trigonal Ni2Al3 (No. 164), iron diffusing by the vacancy mechanism, substituting for Al, as a complex with a vacant Al site / optB86b-vdW on r2SCAN geometries (remark: the same calculation in r2SCAN missed its lab check) / activation energy for diffusion with a frozen-in vacancy concentration 0.83 eV
interstitial H in amorphous Ga-Sn-O with an Ga/Sn atomic ratio of 1/1, mean of the values at the individual sites / DFT-r2SCAN (remark: a learned potential made the glass; not checked against measurements) / Ea,min (single proton hop to another O, q = +1) 0.64 eV
SnF4(001), reaction Sn(CH3CN)* + CH3CN(g) → Sn(CH3CN)2* at a top Sn atom (originally bonded to 6 F), A = 1.65 nm² per surface cell / rev-vdW-DF2//r2SCAN+rVV10 (remark: not checked against measurements; a state may be metastable) / ΔE_uptake of the ligand -0.50 eV
nitrogen on the oxygen site near the interface of SiO2 on polar-face Al0.25Ga0.75N, amorphous SiO2 on Al0.25Ga0.75N(000-1) (N face), interface no. 2, 5.5 Å from the interface into the SiO2, site with 2 Si nearest neighbours / TASK (remark: one site in one model; its depth differs with its charge; the same calculation in HSE06 missed its lab check) / (0/-1) charge transition level above the VBM of Al0.25Ga0.75N 2.38 eV
amorphous Si3N4 terminated with 4.3 F and 4.3 NH per nm², C atom (bonded to H, N and C; one of 2 alike) of intact adsorbed pyridine, at a coverage of 0.86/nm² / r2SCAN ΔSCF on r2SCAN+rVV10 geometries (remark: not checked against measurements; one small patch, and a learned potential made the glass; the surface is metastable, as it has a lower form; less sure, as electrons probably drifted into a level that the hole pulls down) / ΔEB(C 1s) vs. C bonded to H, N and C in gas-phase pyridine 0.48 eV / final-state (screening) part of the C 1s shift (relative to C bonded to H, N and C in gaseous pyridine) -1.28 eV
tetragonal TiAl (No. 123), freestanding 1.14-nm-diameter nanowire oriented along the [110] direction, hkl of the 4-atom cell, Al9Ti9 repeat unit (18 atoms), 300 K, longitudinal conduction / DFT-r2SCAN (remark: not checked against measurements; magnetic here, unlike the bulk, perhaps spuriously; another spin state competes) / ballistic conductance G with a rigid -0.2 eV shift of the Fermi level 6.27 G₀ / ballistic conductance G with a rigid -0.1 eV shift of the Fermi level 5.10 G₀ / ballistic conductance G with a rigid +0.1 eV shift of the Fermi level 4.80 G₀ / ballistic conductance G with a rigid +0.2 eV shift of the Fermi level 5.18 G₀
m-HfO2(010) between two W(110) contacts (5.6 extra O/nm²), W atom (bonded to 1 H at 1.84 Å and 10 W at 2.65 to 3.18 Å; bonded to the added H; 2.1 Å into the electrode from the electrode's outer plane) at interstitial H (3.3 Å into the electrode from the electrode's outer plane) in a stack / r2SCAN ΔSCF (remark: atoms' shifts narrowly missed their lab check; one small model of the interface) / W 4f7/2 core-electron binding energy (CEBE) from the Fermi level, with one-line calibration to experiment 31.29 eV / W 4f core-level shift relative to the mean binding energy inside the defect-free electrode 0.19 eV
CH3C(CH2)CH3 adsorbed on the Hf/N-terminated HfN(100) surface / detailed balance with unit sticking on optB88-vdW//rev-vdW-DF2 (remark: the same calculation in rev-vdW-DF2 missed its lab check on binding energies) / log₁₀ of the desorption rate coefficient in s⁻¹ at 200 °C 5.1 / log₁₀ of the desorption rate coefficient in s⁻¹ at 300 °C 7.2 / log₁₀ of the desorption rate coefficient in s⁻¹ at 400 °C 8.6
transition state of the gas-phase protolysis Si(CH3)(N(CH3)2)(OCH3)2 + CH3OH → Si(N(CH3)2)(OCH3)3 + CH4, on the singlet surface / ωB97X-D3(BJ) / distance between the H and C atoms of the bond being made 1.37 angstrom / H–C Mayer bond order (forming bond) 0.44
one adsorbed Mn atom on a (0001)-oriented Ru substrate compressed by 3% along both in-plane directions / transition-state theory on r2SCAN+rVV10 (remark: not checked against measurements; only a scale, as the barrier is under 3 kT) / hopping rate per path in the easiest direction at 250 °C 1.5e+11 s⁻¹ / hopping rate per path in the easiest direction at 400 °C 2.7e+11 s⁻¹
substitutional P on an Mo site at the coincidence interface between tetragonal MoSi2(110) and Ti(0001), one impurity atom per 0.71 nm², near-coincidence match of 4:9 surface cells, in-plane rotation 0.1°, misfit accommodated by straining the titanium 2.8% and 2.5% / RPBE (remark: not checked against measurements; an idealized interface, with no sites tried inside the Ti) / solute segregation energy to the energetically preferred site from a substitutional site in bulk MoSi2 (negative if bound) -4.49 eV
tetragonal TiO2 (No. 141), anatase structure, shear on the (011) plane along [100], all other stress components relaxed / DFT-PBEsol (remark: not checked against measurements) / shear strain (engineering) at peak stress 13.1 %
W (No. 229), periodically ordered alloy containing 1 Sb_W per 16 W lattice sites, W15Sb cell in Pm-3m, no net charge, uniaxial-stress tension in [100], other stress components zero / DFT-r2SCAN / transverse strain ε⊥ orthogonal to [010] and the load under an applied tensile strain of 15% -4.8 % / transverse strain ε⊥ orthogonal to [010] and the load under an applied tensile strain of 17.5% -5.7 %
amorphous indium gallium zinc oxide with an atomic ratio of In:Ga:Zn = 5:1:6, O atom (bonded to 4 Zn at 1.91 to 2.00 Å), quenched sample no. 7, free of defects / DFT-r2SCAN (remark: such values missed their lab check; a learned potential made the glass) / ¹⁷O NMR quadrupolar coupling parameter C_Q -2.07 MHz / EFG asymmetry parameter η 0.18
pristine Ta(110), surface Ta atom (bonded to H and 10 Ta, and to Si of the adsorbate; level with the adsorbate-free surface's top heavy atom; one of 2 alike) beside the adsorbed product of the step SiH3* → SiH2* + H* (earlier: SiH4 dissociates at its bond to H), at a coverage of 0.81/nm² / r2SCAN on r2SCAN+rVV10 geometries (remark: the product may have lower forms) / ground-state Bader charge of Ta 0.18 e / q_Bader(Ta) with the core hole (hole charge included) -0.57 e
C dangling bond backed by three Si near the nitrided SiO2/4H-SiC interface on the polar faces, 0.9 Å into the 4H-SiC from interface 2, the C face, (000-1), of 4H-SiC against nitrided SiO2, total charge 0, reaction: C-H + H′2 → C-H′ + HH′ / HISS (remark: one path at one site in one model; the same calculation in HSE06 missed its lab check) / E_rel of the initial state (ref. charge-neutral passivated site alone and free H2) 0.94 eV / ETS − [E(neutral passivated site) + E(H2, gas)] 3.69 eV / final-state energy EFS measured from the neutral passivated site and gas-phase H2 at infinite separation 0.94 eV
reaction Mo((CH3)3CN)2Cl2* → Mo((CH3)3CN)Cl2* + (CH3)3CN* on Mo(110) precovered with 9.1 CO per nm², lateral cell area: 1.75 nm² / r2SCAN+rVV10//rev-vdW-DF2 (remark: the same calculation in rev-vdW-DF2 missed its lab check on clean surfaces' barriers; the barrier may be far too high, as the path may not begin at the reactant's lowest pose; the surface itself rearranges; the layer rearranges into a higher form than its reference, and a lower one may exist; any barrier to entering the layer is left out; only an estimate, as no saddle converged) / transition-state energy relative to the gas-phase reactant -1.22 eV
dissociation of adsorbed Ni(CO)4 into adsorbed Ni(CO)3 and CO on the Ni/Si-terminated NiSi(111) surface bearing 5.2 Cl atoms per nm², lateral cell area: 1.16 nm² / r2SCAN+rVV10//rev-vdW-DF2 (remark: the same calculation in rev-vdW-DF2 missed its lab check on clean surfaces' barriers; an adsorbed state may be short-lived; the barrier may be far too high, as the path may not begin at the reactant's lowest pose; the layer rearranges into a higher form than its reference, and a lower one may exist; the search may have missed a lower arrangement of the layer; the barrier may be far too high, as the top wasn't joined to the reactant; no saddle, as the path falls straight to the products) / E_max(proposed path) − E(adsorbed reactant) 0.87 eV
4H-SiC (No. 186), S_C–F_i complex, 4H polytype, charge 0, spin 1/2, on the hexagonal site of C, about Cs symmetry, nucleus: Si with 4 C at 1.88 to 1.89 Å, 2.73 Å from the atom with the most spin / r2SCAN on HSE06 geometries (remark: probably depends on the cell's size; the isotropic part lacks core polarization) / isotropic hyperfine constant a(²⁹Si) 5.58 MHz / anisotropic ²⁹Si hyperfine constant b (A∥ = a + 2b) -2.11 MHz
P21/c Hf0.5Zr0.5O2 co-doped with 3.12% Al on the cation sublattice and 1.56% H on the anion sublattice, stress-free, Zr16Hf15AlO63H SQS supercell, one configuration / DFT (LDA) / orientationally averaged static dielectric constant, clamped cell 18.1 / smallest eigenvalue of the static εr tensor at zero strain change 14.8 / intermediate principal clamped static permittivity ε^S 18.9 / largest principal low-frequency dielectric constant, clamped (fixed strain) 20.6
first intermediate of Ge–Si bond scission in GeH2(OH)-SiH3 (SiGe cluster model) by aqueous NH2O⁻, 3 further explicit waters, etchant at 1 mol/L, associative path; at this point: adduct / B3LYP-D4/C-PCM / Ge-Si bond distance (bond to the leaving group) 2.392 angstrom
cubic Ga3AlP4 (No. 215), K_Al, alloy with ordered site occupancies / DD-RSH-CAM / nearest-neighbor K-P distance (charge state +1) 2.82 angstrom / potassium displacement from the lattice site in the +1 charge state 0.75 angstrom / nearest-neighbor K-P distance (charge state -1) 2.70 angstrom / potassium displacement from the lattice site in the -1 charge state 0.65 angstrom / nearest-neighbor K-P distance (charge state -2) 2.81 angstrom / potassium displacement from the lattice site in the -2 charge state 0.73 angstrom
amorphous indium gallium zinc oxide with an atomic ratio of In:Ga:Zn = 5:1:3, In atom (bonded to 6 O; 2.61 Å from the defect) at interstitial H (charge -1; as a hydroxyl; nearest metals In at 2.5 Å, In at 2.5 Å, Zn at 2.5 Å, In at 2.6 Å and In at 2.7 Å) / DFT-r2SCAN (remark: such values missed their lab check, which had only other elements; a learned potential made the glass; it may ionize in a larger cell; metals trap two of the electrons, and in HSE06 such forms are almost never as stable as charge +1; includes a lasting rearrangement of the glass) / nuclear quadrupole interaction constant C_Q(¹¹⁵In) 106 MHz / EFG asymmetry parameter η 0.24
Wulff shape of antipolar orthorhombic (Pbca) Hf0.5Zr0.5O2, long axis a, with water at a chemical potential of -1.5 eV from a free molecule's energy at 0 K, built from the faces (001), (010), (011), (100), (201), (210), (211) / r2SCAN+rVV10 (remark: not checked against measurements) / (211) facet area fraction 43 % / (100) facet area fraction 7 % / (001) facet area fraction 11 % / (011) facet area fraction 7 % / (201) facet area fraction 9 %